DFT results

Crystal  Symmetry  Case  Method  Largest lasting magnetic moment of any d shell in the paramagnetic regime [μB]  Maximum equal-time d-shell moment [μB]
L12 Fe3Ga  Pm-3m  Hg substituting for Ga, 25% Hg  PBEsol+DMFT  1.895  2.386